Simulation summary

Q: What does DFT (PBEsol) give for LaMn₂Ga₂C (P4/mmm)?
A: The average DOS within approximately ±0.4 eV of the Fermi level is 0.606 states/eV per atom, the spin polarization around the Fermi energy is -24.75 %, the highest phonon frequency at q = 0 for the cell used in the calculation is 632.5 cm⁻¹ and the maximum local spin moment is 0.831 μB.

Q: What does mBJ give for inverse spinel Mg2SnO4 (Imma)?
A: The computed minimum vertical band gap is 4.650 eV.

Task: estimate the BLYP result for Ag4SiGeTe6 (Cm) (remark: doubtful: it includes the strain energy of another functional's geometry).
Answer: E_f -0.10 eV atom⁻¹

Task: estimate the DFT (PBEsol) result for AlSc2Hf (P4/mmm).
Answer: C13 71.75 GPa, C33 102.5 GPa, C44 86.92 GPa, Drude ħω_p (rms average over x, y and z) 3.711 eV, basal-plane Drude plasma energy ħω_p 3.971 eV and intraband plasma frequency ωp (E ∥ c) 3.124 eV

Q: What does DFT-LDA give for MgIn₂SnAs₄ (I4̄2m) (biaxial ε∥ = +0.5%, (001) plane)?
A: The E_strained − E_unstrained is 0.268 meV per atom and the mean biaxial stress (tension positive) is 0.342 GPa.

Q: What does DFT-LDA give for chalcopyrite zinc silicon nitride?
A: The hole effective mass (harmonic mean over directions) is 1.148 mₑ, the VRH shear modulus G is 127.4 GPa, the VRH-averaged elastic modulus E is 320.8 GPa, the C11 is 331.2 GPa and the C12 is 158.3 GPa.

Task: estimate the r2SCAN meta-GGA result for Cu₂ZnIn₂Se₅ (Cm).
Answer: average distance d_avg from Se to the 4 nearest atoms 2.510 Å

Q: What does DFT-LDA give for magnesium germanium nitride (P3m1)?
A: The C33 is 293.1 GPa, the C44 is 57.23 GPa, the Voigt-Reuss-Hill Poisson ratio ν_VRH is 0.281, the longitudinal sound velocity vl (polycrystalline) is 7.477 km s⁻¹, the S-wave velocity of the polycrystalline material is 4.124 km s⁻¹ and the θD from the mean sound velocity is 603.6 K.

Q: What does HSE06 hybrid DFT give for Rb₆H₄IBr (C2/m)?
A: The conduction-band effective mass is 0.47 mₑ.

Q: What does DFT (PBEsol) give for titanium(III) nitride (biaxial ε∥ = +1.5%, (001) plane)?
A: The average DOS within approximately ±0.2 eV of the Fermi level is 0.414 states/eV per atom, the average electron speed at the Fermi level is 7.128 10⁵ m/s, the Drude ħω_p (rms average over x, y and z) is 7.752 eV, the basal-plane Drude plasma energy ħω_p is 7.683 eV, the intraband plasma frequency ωp (E ∥ c) is 7.890 eV and the direction-averaged ρλ is 6.055 10⁻¹⁶ Ω m².
As measured, unstrained TiN (Fm-3m) has a plasma energy of 7 eV.

Q: What does DFT (PBEsol) give for Ag₂InGaO₄ (P6̄m2) (remark: without LO-TO splitting)?
A: The top zone-centre optical mode is 658 cm⁻¹.

Task: estimate the r2SCAN+D3(BJ) result for Cs₄Na₂Li₂TeSe₃ (Fmm2).
Answer: direction-averaged optical dielectric constant 3.921 and long-wavelength refractive index n∞ averaged over polarisation directions 1.980